DFT results

compound & case & functional & remark & result \\
\hline
non-crystalline SiO$_2$ with 4.1 surface OH groups per square nanometer & bis(dimethylamino)dimethylsilane adsorbed, 1.45 nm² cell & transition-state theory on r2SCAN+rVV10 & not checked against measurements; one patch of a glass that a learned potential made; the slab has a lower form & Arrhenius E$_{des}$ for intact molecular desorption at 250 °C 1.21 eV; log10 of the frequency factor for molecular desorption in s⁻¹ at 250 °C 20.2; common logarithm of k$_{des}$ in s⁻¹ for the molecularly adsorbed species leaving intact at 150 °C 5.7; common logarithm of k$_{des}$ in s⁻¹ for the molecularly adsorbed species leaving intact at 250 °C 8.5; common logarithm of k$_{des}$ in s⁻¹ for the molecularly adsorbed species leaving intact at 350 °C 10.3; common logarithm of k$_{des}$ in s⁻¹ for the molecularly adsorbed species leaving intact at 450 °C 11.7 \\
non-crystalline TiO$_2$ with 4.1 surface OH groups per square nanometer & tetrakis(dimethylamido)titanium adsorbed on a full inhibitor layer of (dimethylamino)trimethylsilane (bound by SiMe3(NMe2) + H* → SiC3H9* + C2H7N; 3.4 per nm²), less one molecule per cell,, 1.46 nm² cell & transition-state theory on rev-vdW-DF2//r2SCAN+rVV10 & not checked against measurements; one patch of a glass that a learned potential made; with estimated vibrations & Arrhenius E$_{des}$ for intact molecular desorption at 250 °C 0.61 eV; common logarithm of k$_{des}$ in s⁻¹ for the molecularly adsorbed species leaving intact at 150 °C 11.5; common logarithm of k$_{des}$ in s⁻¹ for the molecularly adsorbed species leaving intact at 250 °C 13.0 \\
bare Mo(110) & Mo(CO)6 adsorbed on a full inhibitor layer of hexanethiol (bound by HexSH → C6H13* + S* + ½ H2; 2.6 per nm²), less one molecule per cell,, 1.54 nm² cell & transition-state theory on r2SCAN+rVV10 & not checked against measurements; the adsorbed molecule has taken so much charge that it has all but reacted; with estimated vibrations & Arrhenius E$_{des}$ for intact molecular desorption at 250 °C 5.04 eV; log10 of the frequency factor for molecular desorption in s⁻¹ at 250 °C 20.5; common logarithm of k$_{des}$ in s⁻¹ for the molecularly adsorbed species leaving intact at 150 °C -39.5; common logarithm of k$_{des}$ in s⁻¹ for the molecularly adsorbed species leaving intact at 250 °C -28.0; common logarithm of k$_{des}$ in s⁻¹ for the molecularly adsorbed species leaving intact at 350 °C -20.2 \\
bare Cu(111) surface & MoCl5 adsorbed on a full inhibitor layer of acetic acid (bound by AcOH → C2H3O2* + ½ H2; 6.7 per nm²), less one molecule per cell,, 1.48 nm² cell & transition-state theory on optB88-vdW//r2SCAN+rVV10 & not checked against measurements; it binds more strongly between the inhibitors; the adsorbed precursor is ionized, so this holds only at about one per cell; with estimated vibrations & Arrhenius E$_{des}$ for intact molecular desorption at 400 °C 1.21 eV; common logarithm of k$_{des}$ in s⁻¹ for the molecularly adsorbed species leaving intact at 250 °C 5.2; common logarithm of k$_{des}$ in s⁻¹ for the molecularly adsorbed species leaving intact at 400 °C 7.8; common logarithm of k$_{des}$ in s⁻¹ for the molecularly adsorbed species leaving intact at 550 °C 9.4 \\
non-crystalline Al$_2$O$_3$ with 7.2 surface OH groups per square nanometer & tricarbonyl(trimethylenemethane)ruthenium adsorbed on a full inhibitor layer of ethanol (bound by EtOH + OH* → C2H5O* + H2O; 5.4 per nm²), less one molecule per cell,, 1.11 nm² cell & transition-state theory on r2SCAN+rVV10 & not checked against measurements; one patch of a glass that a learned potential made; the slab has a lower form; with estimated vibrations & Arrhenius E$_{des}$ for intact molecular desorption at 250 °C 0.76 eV; log10 of the frequency factor for molecular desorption in s⁻¹ at 250 °C 18.7; common logarithm of k$_{des}$ in s⁻¹ for the molecularly adsorbed species leaving intact at 150 °C 9.6; common logarithm of k$_{des}$ in s⁻¹ for the molecularly adsorbed species leaving intact at 250 °C 11.3; common logarithm of k$_{des}$ in s⁻¹ for the molecularly adsorbed species leaving intact at 350 °C 12.5 \\
native oxide of tungsten, modeled as amorphous WO$_3$ with 4.1 OH per nm² & acetylacetone (enol) adsorbed, 1.46 nm² cell & transition-state theory on optB88-vdW//r2SCAN+rVV10 & not checked against measurements; one patch of a glass that a learned potential made & Arrhenius E$_{des}$ for intact molecular desorption at 250 °C 1.04 eV; common logarithm of k$_{des}$ in s⁻¹ for the molecularly adsorbed species leaving intact at 150 °C 6.3; common logarithm of k$_{des}$ in s⁻¹ for the molecularly adsorbed species leaving intact at 250 °C 8.7; common logarithm of k$_{des}$ in s⁻¹ for the molecularly adsorbed species leaving intact at 350 °C 10.3; common logarithm of k$_{des}$ in s⁻¹ for the molecularly adsorbed species leaving intact at 450 °C 11.4 \\
Co native oxide surface model: wurtzite CoO(0001), 5.7 OH/nm², all bridging & tetrakis(dimethylamido)hafnium adsorbed on a full inhibitor layer of acetic acid (bound by AcOH + OH* → C2H3O2* + H2O; 5.7 per nm²), less one molecule per cell,, 1.40 nm² cell & transition-state theory on optB88-vdW//r2SCAN+rVV10 & not checked against measurements; this method nearly closes the oxide's gap; with estimated vibrations & Arrhenius E$_{des}$ for intact molecular desorption at 250 °C 0.95 eV; common logarithm of k$_{des}$ in s⁻¹ for the molecularly adsorbed species leaving intact at 150 °C 7.8; common logarithm of k$_{des}$ in s⁻¹ for the molecularly adsorbed species leaving intact at 250 °C 10.0; common logarithm of k$_{des}$ in s⁻¹ for the molecularly adsorbed species leaving intact at 350 °C 11.4 \\
non-crystalline HfO$_2$ with 6.7 surface OH groups per square nanometer & methoxo(methyl)bis(methylcyclopentadienyl)hafnium adsorbed on a full inhibitor layer of butanethiol (bound by BuSH + OH* → C4H9S* + H2O; 3.3 per nm²), 1.19 nm² cell & transition-state theory on r2SCAN+rVV10 & not checked against measurements; one patch of a glass that a learned potential made; with estimated vibrations & Arrhenius E$_{des}$ for intact molecular desorption at 250 °C 0.94 eV; log10 of the frequency factor for molecular desorption in s⁻¹ at 250 °C 18.8; common logarithm of k$_{des}$ in s⁻¹ for the molecularly adsorbed species leaving intact at 150 °C 7.6; common logarithm of k$_{des}$ in s⁻¹ for the molecularly adsorbed species leaving intact at 250 °C 9.7; common logarithm of k$_{des}$ in s⁻¹ for the molecularly adsorbed species leaving intact at 350 °C 11.2 \\